Simulation summary

AsBi3P2 (space group Cm) was studied in r2SCAN+D3(BJ) (remark: doubtful: the cell and its end members may not have kept one structure), where its energy relative to the composition-weighted average of AsP5 and AsBi5 in their Cm forms equals 45.25 meV/atom.